Calculated properties

Formula, System, Theory, Remark, Enthalpy at 298 K relative to the separated reactants [kJ/mol]
AlF3···HN(CH3)2 reactant complex on the gas-phase protonolysis pathway to Al(N(CH3)2)F2 + HF, in the singlet electronic state, PW6B95-D3(BJ)//ωB97X-D3(BJ), not checked against measurements, -185.6
pre-reaction complex for MoOCl4 + Si(O)(OSiH3)2 → MoO(OSiCl(OSiH3)2)Cl3 in the gas phase, "singlet; second reactant: a molecular model of a silanone, which is an Si=O; surface modeled: silica", PW6B95-D3(BJ)//ωB97X-D3(BJ), not checked against measurements, -74.5
reactant complex of the gas-phase ligand exchange Ni(CH2CHCH2)Cp + AlI3 → NiCpI + Al(CH2CHCH2)I2, in the singlet electronic state, PW6B95-D3(BJ)//ωB97X-D3(BJ), not checked against measurements, -48.5
Nb(C2H5)Br4···Al(C2H5)2Br product complex formed by gas-phase ligand exchange between NbBr5 and Al(C2H5)3, in the singlet electronic state, ωB97M-V//ωB97X-D3(BJ), not checked against measurements, -143.4
entrance complex for the Rh(CO)4 + CH4 abstraction channel of the gas-phase RhH(CO)4 + CH3 reaction, S = 1/2, PW6B95-D3(BJ)//ωB97X-D3(BJ), not checked against measurements, -0.3
product complex of the gas-phase reaction Ru(C2H5)Cp(CO)2 + Si(O)(OSiH3)3 → Ru(C2H4)Cp(CO)2 + Si(OH)(OSiH3)3, "doublet; second reactant: a molecular model of a non-bridging oxygen, which is an Si-O radical; surface modeled: silica", r²SCAN-D4//ωB97X-D3(BJ), not checked against measurements, -159.1
reactant complex of the gas-phase abstraction Ni(acac)2 + H → Ni(CH3C(O)CHC(CH2)O)(acac) + H2, quartet; acac: acetylacetonate, PW6B95-D3(BJ)//ωB97X-D3(BJ), not checked against measurements; a ground state's spin is unsure, -1.7
reactant complex (RC) for Si(OCH3)3(CH2CH2CH3) + SiH3NHSiH3 → Si(OCH3)2(N(SiH3)2)(CH2CH2CH3) + CH3OH in the gas phase, singlet; second reactant: a molecular model of an imide bridge; surface modeled: silicon nitride, r²SCAN-D4//ωB97X-D3(BJ), not checked against measurements, -30.0
reactant complex of the gas-phase oxidative addition Rh(acac)(CO) + HCl → RhH(acac)Cl(CO), singlet; acac: acetylacetonate, PBE0-D3(BJ)//ωB97X-D3(BJ), not checked against measurements, -79.0
the reactant complex of the gas-phase abstraction MoCl5 + SiCl3 → MoCl4 + SiCl4, triplet, r²SCAN-D4//ωB97X-D3(BJ), not checked against measurements, -10.4
AlH(CH3)2···O pre-reaction complex for gas-phase abstraction leading to Al(CH3)2 + OH, triplet state, PW6B95-D3(BJ)//ωB97X-D3(BJ), not checked against measurements, -164.3
exit-channel complex of the gas-phase WF6 + CH3 → WF5 + CH3F abstraction, S = 1/2, r²SCAN-D4//ωB97X-D3(BJ), not checked against measurements; strong spin-orbit coupling is left out, 25.0
the reactant complex of the gas-phase reaction Al(CH3)3 + SiH(NH2)3 → AlH(CH3)2 + Si(CH3)(NH2)3, singlet; second reactant: a molecular model of a hydride on nitride; surface modeled: silicon nitride, r²SCAN-D4//ωB97X-D3(BJ), not checked against measurements, -98.5
product complex of the gas-phase reaction Si(CH3)2(N(CH3)2)2 + Si(NH2)(OSiH3)3 → Si(CH3)2(N(CH3)2)(NHSi(OSiH3)3) + HN(CH3)2, singlet; second reactant: a molecular model of an amino group on oxide; surface modeled: silicon oxynitride, r²SCAN-D4//ωB97X-D3(BJ), not checked against measurements, -60.5
reactant complex of the gas-phase oxidative addition Rh(C2H4)(acac) + SiH2Cl2 → Rh(SiH2Cl)(C2H4)(acac)Cl, singlet; acac: acetylacetonate, PW6B95-D3(BJ)//ωB97X-D3(BJ), not checked against measurements, -171.1
product complex (PC) for the silylation Al(C2H5)3(g) + Si2H6(g) → Al(C2H5)2(SiH3)(g) + SiH3CH2CH3(g), in the singlet electronic state, PW6B95-D3(BJ)//ωB97X-D3(BJ), not checked against measurements, -44.1
exit-channel complex of the protolysis InF3(g) + HCl(g) → InClF2(g) + HF(g), in the singlet electronic state, PBE0-D3(BJ)//ωB97X-D3(BJ), not checked against measurements, -120.4
the reactant complex of the gas-phase reaction MoO2Br2 + SiF(OH)(OSiH3)2 → MoO(OSiF(OSiH3)2)(OH)Br2, singlet; second reactant: a molecular model of a silanol beside a fluoride; surface modeled: silica, PW6B95-D3(BJ)//ωB97X-D3(BJ), not checked against measurements, -40.8
intermediate of the gas-phase ligand exchange Ti(N(CH3)2)2Cl2 + AlH3 → TiH(N(CH3)2)Cl2 + AlH2(N(CH3)2), "total spin 0, having both the existing and the new bonds", r²SCAN-D4//ωB97X-D3(BJ), not checked against measurements, -131.9
intermediate of the gas-phase ligand exchange RuCp2 + Al(CH3)3 → Ru(CH3)Cp + Al(CH3)2Cp, "total spin 0, having both the existing and the new bonds", PBE0-D3(BJ)//ωB97X-D3(BJ), not checked against measurements, 120.5
intermediate in the gas-phase formation of VH(O)Cl2 and BH2Cl from VOCl3 and BH3 via ligand exchange, "total spin 0, having both the existing and the new bonds", r²SCAN-D4//ωB97X-D3(BJ), not checked against measurements, -57.6
the product complex of the gas-phase reaction SiCl3(CH2CH2CH3) + Si(NH2)4 → SiCl2(NH2)(CH2CH2CH3) + SiCl(NH2)3, singlet; second reactant: a molecular model of an amino group; surface modeled: silicon nitride, ωB97M-V//ωB97X-D3(BJ), not checked against measurements, -43.6
"reactant-side complex (gas-phase ligand exchange, MoOCl3 + Al(CH3)3 → MoO(CH3)Cl2 + Al(CH3)2Cl)", S = 1/2, ωB97M-V//ωB97X-D3(BJ), not checked against measurements, -98.6
reactant complex of the gas-phase reaction Hf(CH3O)3Cp + HOSiH2OSiH2OH → Hf(OSiH2OSiH2OH)(CH3O)2Cp + CH3OH, singlet; second reactant: a molecular model of a pair of neighbouring silanols; surface modeled: silica, PBE0-D3(BJ)//ωB97X-D3(BJ), not checked against measurements, -70.8